| formula | space group | functional | result |
|---|---|---|---|
| hexagonal MoSeTe | No. 186 | rev-vdW-DF2 | atomic volume 22.8 Å3/atom |
| rhombohedral Cd4BeTe5 | No. 160 | GGA-PBEsol | calculated energy gap 0.88 eV |
| tetragonal W3MoO12 | No. 75 | PBE0@PBE | calculated direct band gap 2.979 eV |
| monoclinic Ti5MoC6 | No. 12 | PET-OMat-S (machine-learned potential) | formation enthalpy -0.78 eV atom⁻¹ |